Computed values

Q: What does HSE06 (relaxed in HSE06) give for O interstitial in amorphous InGaZnO<sub>4</sub> (cooling rate 270 K/ps) (at a site where it rests at charge 0 as a peroxide ion, with O bonded to Zn at 2.00 Å, In at 2.09 Å, and O bonded to In at 2.12 Å, Zn at 2.27 Å, Zn at 2.32 Å) (remark: a learned potential made the glass; not checked against measurements, and a related check on crystals missed; one site in one model; includes a lasting rearrangement of the glass)?
A: The (0/-) defect level below the bottom of the conduction band is 1.45 eV, the (-/2-) defect level below the bottom of the conduction band is 0.82 eV, the (0/2-) defect level above the top of the valence band is 1.20 eV, the (0/-) defect level above the top of the valence band is 0.89 eV and the (-/2-) defect level above the top of the valence band is 1.52 eV.